Computed values

[r2SCAN+rVV10] bare, unpassivated (10-10) GaN, F atom (in C5HF6O2; bonded to C, and to Ga of the surface) of reacted hexafluoroacetylacetone (enol) (split into C5HF6O2 (on Ga and N) and H (on N)), coverage 1.01 per nm² (remark: other products may be lower): F–C bond length = 1.47 Å, adsorbate–substrate bond distance d(F–Ga) = 2.13 Å, Δz above the uppermost heavy atom of the adsorbate-free surface = 1.9 Å
[HSE06 (partly with r2SCAN force constants) + T-matrix] beta-Si3N4 (space group P63/m), interstitial P, charge +2, 1 unpaired electron (remark: not checked against measurements; the defect's scattering is probably a little low; a charged defect's resonance can depend on the cell's size; leaves out scattering by the defect's spin or reorientation; this method makes the pure crystal's conductivity far too high): lowest phonon resonance frequency (sharp or broad resonance) in the scattering phase shifts = 4.2 THz
[HSE06-D3(BJ)//r2SCAN+rVV10] fluorinated β-Ga2O3(010), with 11.6 F per nm², reaction Ga* + F* + CF3COOH(g) → Ga(CF3COO)* + HF(g) at a top Ga atom (originally bonded to 3 F and 2 O), 1.37 nm² cell (remark: not checked against measurements; the surface is metastable, as it has a lower form): reaction energy of ligand uptake = -0.97 eV
[HSE06] Si_2Ge≡Ge• dangling bond with added O, near the SiO2/relaxed Si0.5Ge0.5(001) interface, 0.9 Å into the Si0.5Ge0.5 from interface 1 (remark: one site in one model; the passivant also bonds to other atoms; its rebonding leaves an atom further out short of a bond; this method missed its lab check): isotropic Ge-73 hyperfine coupling constant of the atom with the largest spin density, charge state 0 = -103.2 MHz
[transition-state theory on r2SCAN+rVV10] PSG with a cation fraction P/(P + Si) of 1/9 (model Si32P4O74), reaction P=O + HCl → P(Cl)-OH of one molecule with one P=O bond, at one 1.45 Å bond picked for a low transition state and for a low product, with the attacked P bonded to 4 O, and the double bond's O to 1 P (remark: not checked against measurements; the glass is a bond-switching model; may be several orders of magnitude too high; rough, as the saddle's unstable mode wasn't resolved; a higher saddle may lie on the way; no tunnelling or back reaction): log10 of the reaction rate constant k in s⁻¹ at 25 °C, starting from the molecular precursor state beside the bond = 11.1, log10 of the reaction rate per bond in s⁻¹ at 25 °C, in equilibrium with the gas at 1 bar = -11.7
[PBEsol] bcc columbium, Ta_Nb defect (remark: this method makes the host too soft in shear; a doubtful electronic state; this method missed its lab check): slope of the defect formation energy versus biaxial strain in the (110) plane (tensile positive) = -1 meV/%, ∂E_form/∂ε for [100] uniaxial loading with free lateral relaxation, tensile strain positive = -1 meV/%
[RPBE] elemental ruthenium (Ru) (space group P63/mmc, No. 194), ordered alloy with Ir substituting for 1 of 16 Ru atoms, neutral Ru15Ir cell of symmetry P-6m2, in tension along [0001], other stresses relaxed: true axial stress σt under 10.4% tensile strain = 38.6 GPa, true axial stress σt under 11.2% tensile strain = 39.1 GPa, true axial stress σt under 12.5% tensile strain = 39.0 GPa, true axial stress σt under 15% tensile strain = 37.7 GPa
[HSE06 ΔSCF on r2SCAN geometries] indium gallium oxide (amorphous, 1 In per 5 Ga), Ga atom (neighbours O at 1.90, 1.90, 1.95 and 2.05 Å; H at 1.66 Å; nearest metal Ga at 2.86 Å; 1.66 Å from the defect) at an O vacancy holding two H (charge 0; as two H on metals; the missing O was bonded to 3 Ga; nearest metals Ga at 2.0 Å, Ga at 2.1 Å, Ga at 2.5 Å, Ga at 3.4 Å and In at 3.5 Å) (remark: not checked against measurements; a learned potential made the glass): ΔBE(Ga 2p) relative to the Ga mean in the defect-free film = -0.26 eV
[harmonic transition-state theory on rev-vdW-DF2] surface reaction CHCHCCHCH* → CHCHCCHC* + H* over η2-CuAl(001) (Al/Cu termination, b < c < a setting) (remark: this method missed its lab check on barriers): 200 °C forward rate constant, log10(k/s⁻¹) = -5.5, 300 °C forward rate constant, log10(k/s⁻¹) = -2.2, 400 °C forward rate constant, log10(k/s⁻¹) = 0.2, log10 of the backward rate constant in site⁻¹ s⁻¹ at 300 °C and unit coverages = 5.8
[r2SCAN] gallium zinc oxide (amorphous, 5 Ga per 1 Zn), O atom (neighbours Ga at 1.85 Å (which has 4 O), Ga at 1.88 Å (4 O), Ga at 1.93 Å (4 O); 2.43 Å from the defect) at an O vacancy (charge +2; the missing O was bonded to 3 Ga; nearest metals Ga at 2.0 Å, Ga at 2.1 Å, Ga at 2.7 Å, Ga at 2.7 Å and Zn at 3.2 Å) (remark: such values missed their lab check; a learned potential made the glass): ¹⁷O quadrupole coupling constant (C_Q) = 6.99 MHz, quadrupolar asymmetry parameter ηQ = 0.44
[TASK] substitutional zinc (Zn_Hf) near the interface in an amorphous HfO2-on-In3GaZn2O8 stack, both layers amorphous, 2.0 Å into the amorphous HfO2 from interface 1, at a site bonded to 8 O (remark: one site in one model; a metastable level in HSE06; includes a wider rearrangement of the stack; involves a charge at which the stack's own anions bond to each other; not converged with the cell's size; the same calculation in HSE06 missed its lab check): 0/-1 CTL referenced to the VBM of amorphous In3GaZn2O8 = 0.45 eV
[PBE0-D3(BJ)/SMD//B3LYP-D4] gallium silicate model compound SiF3-OGa(OH)2(H2O) undergoing Si–O cleavage by HF2⁻ in aqueous medium, 3 further explicit waters, etchant at 1 mol/L, associative path (remark: this method missed its lab check; in ωB97M-V/SMD it lies below a neighboring minimum, so is no barrier from that side; includes the metal's uptake of water; the metal may hold too few waters; forms with a further bridge, which can be much lower, were left out): Gibbs energy ΔG at 25 °C of transition state 2 (2 hydrogen transfers) referenced to infinitely separated reactants = -31.3 kJ/mol, Gibbs free energy change at 25 °C from the separated reactants to transition state 4 (in which 3 H transfers occur) = -16.8 kJ/mol
[HSE06] V_Ga near the interface of SiO2 on the polar faces of Al0.25Ga0.75N, 1.2 Å into the Al0.25Ga0.75N from interface 2, the N face, (000-1), of Al0.25Ga0.75N against SiO2, at a site bonded to 4 N (remark: one site in one model; a metastable level; includes a wider rearrangement of the stack; not converged with the cell's size; this method missed its lab check; includes rebonding): vertical transition level relative to the valence band maximum of Al0.25Ga0.75N, q = +1 → 0 = 3.68 eV, reorganization energy in the final charge state, q = +1 → 0 = 1.66 eV, vertical transition level relative to the valence band maximum of Al0.25Ga0.75N, q = 0 → +1 = 0.95 eV, reorganization energy in the final charge state, q = 0 → +1 = 1.07 eV, mass-weighted structural difference between the equilibrium geometries in charge states +1 and 0 = 8.5 amu^½ Å
[PBEsol at r2SCAN's lattice] bixbyite diindium trioxide, Si_In–Zn_In complex, charge 0, C1 symmetry (remark: the structure may be metastable in r2SCAN): interatomic distance d_Si–O from the defect Si, averaged over 4 adjacent O atoms = 1.705 Å
[PBEsol] polar o-Hf0.5Zr0.5O2 co-doped on the cation sublattice with Sr (3.12%) and W (3.12%), stress-free, one quasi-random Hf15Zr15SrWO64 cell, single domain, axis 1 the long one and 3 along the polarization as counted from fluorite (remark: not checked against measurements): elastic constant C11 = 335 GPa, elastic constant C22 = 369 GPa, elastic constant C33 = 354 GPa, elastic constant C23 = 124 GPa, elastic constant C13 = 103 GPa, elastic constant C12 = 134 GPa
[HSE06 on r2SCAN geometries] gallium zinc oxide (amorphous, 1 Ga per 2 Zn), Ga atom (neighbours O at 1.89, 1.91, 1.95, 1.98 and 1.99 Å; nearest metal Zn at 2.76 Å; 4.26 Å from the defect) at an O vacancy holding one H (charge 0; as H on metal; the missing O was bonded to 1 Ga and 3 Zn; nearest metals Ga at 2.0 Å, Zn at 2.0 Å, Zn at 2.3 Å, Zn at 2.4 Å and Ga at 3.6 Å) (remark: a learned potential made the glass; this form is never the stable one in HSE06): integrated s spin density within the atom's PAW sphere = 0.002 electrons, on-site p spin magnetisation within the PAW radius = 0.001 electrons, d component of the site-projected spin magnetisation (PAW sphere) = 0.001 electrons
[r2SCAN+rVV10] Co cluster (n = 3) deposited on α-cristobalite SiO2(101) with 4.9 Q³ (single) silanols per nm², lowest flat-lying form (remark: may include a change of the surface itself): shortest Co-Co distance in the cluster = 2.20 Å, shortest bond length to surface O = 1.94 Å, total Bader charge of the cluster = 0.41 e, net spin magnetization of the cluster by Hirshfeld partitioning = 5.2 μ_B, adhesion energy relative to the free cluster frozen in its supported geometry (positive = bound) = 1.21 eV
[HISS] zincblende SiGe, Ir_Si defect, an ordered alloy, net spin 0 μB at charge +1 and 1 μB at charge 0 (remark: such values missed their lab check): emission FWHM at 0 K for electron capture in charge state +1 = 0.10 eV, luminescence band width at 0 K for capture of a hole by the defect with charge 0 = 0.10 eV
[RPBE on r2SCAN geometries] Ru2Al3 (space group I4/mmm), Pd migration by the vacancy mechanism, on Ru's site, paired with a vacancy of Ru (remark: the same calculation in r2SCAN missed its lab check; an upper bound): diffusion activation energy at constant vacancy concentration = 2.91 eV
[optB88-vdW//rev-vdW-DF2] NiCp(NO) adsorbed on Al-terminated Ni2Al3(10-11) (remark: the same calculation in rev-vdW-DF2 missed its lab check on binding energies; some starts fell apart, so it may be short-lived): harmonic Gibbs free energy of adsorption at 10 Pa and 200 °C = -2.18 eV, harmonic Gibbs free energy of adsorption at 10 Pa and 300 °C = -1.91 eV, harmonic Gibbs free energy of adsorption at 10 Pa and 400 °C = -1.64 eV
[CCSD(T)//ωB97X-D3(BJ)] dissociative electron ionisation of an isolated NbF5(OH2) molecule into NbF4(OH2)⁺, atomic fluorine and 2 outgoing electrons (remark: not checked against measurements): thermochemical threshold Eth(0 K) = 12.74 eV
[HSE06] 4H-carborundum, S_C–v_Si complex, 4H polytype, charge +1, spin 3/2, on the hexagonal site of Si and the quasi-cubic site of C, about Cs symmetry, nucleus: Si with 4 C at 1.85 to 1.89 Å, 1.85 Å from the atom with the most spin, mean of 2 alike (remark: a state with opposed spins is lower; the ground state is unsure; the isotropic part lacks core polarization): weakest principal silicon-29 hyperfine coupling = 10.6 MHz, ²⁹Si principal hyperfine coupling constant (intermediate in magnitude) = 10.9 MHz, ²⁹Si A-tensor eigenvalue of greatest magnitude = 11.3 MHz
[LAK with a full core hole on r2SCAN geometries] amorphous In-Ga oxide (In:Ga = 1:2), O atom (neighbours Ga at 1.86 Å (which has 4 O), Ga at 1.93 Å (4 O), Ga at 2.00 Å (5 O)), defect-free, quenched sample 6, 1 eV broadening, energy scale calibrated to ZnO's measured peak (remark: such values missed their lab check; a learned potential made the glass): X-ray absorption onset E_onset at the O K edge (0.25 Mb criterion) = 532.76 eV, O K-edge XAS intensity-weighted average energy (IWAE, 528–548 eV) = 538.80 eV, photon energy of the 1st of 3 absorption maxima at the oxygen K edge = 535.2 eV, energy of the 2nd of 3 peaks in the O K-edge XANES = 538.5 eV, O K-edge absorption peak energy (3rd of 3 peaks) = 546.8 eV
[r2SCAN+rVV10] wurtzite Al0.67Sc0.33N(0001) capacitor with short-circuited Pd(001) electrodes, 8 cation planes thick, ordered alloy with zigzag chains of the rarer cation, fcc Pd strained to fit the film, abrupt single-domain model, planes counted from the interface that the polarization points away from (remark: not checked against measurements; the electrode is strained by up to 6.7%; an electrode reconstructed): plane-resolved DOS at E = EF in cation plane no. 7 = 0.010 per eV per cation, plane-resolved DOS at E = EF in cation plane no. 8 = 0.020 per eV per cation